Computed values

Rb2KF3 (C2/c) by GGA-PBEsol -> average distance d_avg from K to the 6 nearest atoms 2.709 Å, average distance d_avg from Rb to the 6 nearest atoms 2.783 Å